Within r²SCAN-D4//ωB97X-D3(BJ), the I-loss channel forming SiBr⁻ in DEA to gaseous SiBrI (remark: not checked against measurements) is found to have a minimum energy thermochemically required for the reaction at 0 K of 1.45 eV.